Computed values

Task: estimate the r²SCAN result for an O atom (bonded to 1 In, 1 Ga and 1 Zn; 3.67 Å from the defect) at an O vacancy (charge +2; the missing O was bonded to 2 In, 1 Ga and 1 Zn; nearest metals In at 2.0 Å, Zn at 2.1 Å, Ga at 2.3 Å, In at 2.8 Å and In at 2.8 Å) in a-InGaZnO$_4$ (cooling rate 3 K/ps) (remark: such values missed their lab check; a learned potential made the glass; includes a lasting rearrangement of the glass).
Answer: ¹⁷O QCC (C_Q) 3.99 MHz and quadrupolar asymmetry 0.34